{"compound": "rhombohedral lanthanum aluminate", "space_group": "R-3c, #167", "system": "Ge_La defect", "method": "DD-RSH-CAM", "shortest Ge–O bond length, q = +1 [Å]": 1.83, "distance of the Ge atom from the lattice site, charge +1 [Å]": 1.14, "shortest Ge–O bond length, q = -1 [Å]": 2.01, "distance of the Ge atom from the lattice site, charge -1 [Å]": 0.62}